DFT results

the lithium palladium arsenide Li3Pd4As [I4/mmm, tetragonal] was studied in DFT (r2SCAN), where its dNN(Li–Pd) equals 2.58 angstrom and its dNN(Pd–As) equals 2.59 angstrom. the yttrium gold aluminum silicide Y2Au5Al8Si2 [Cmmm, orthorhombic] was studied in DFT (r2SCAN), where its average net Bader charge per Y atom equals 1.74 e, its average net Bader charge per Au atom equals -3.42 e, its average net Bader charge per Al atom equals 1.86 e and its average net Bader charge per Si atom equals -0.61 e.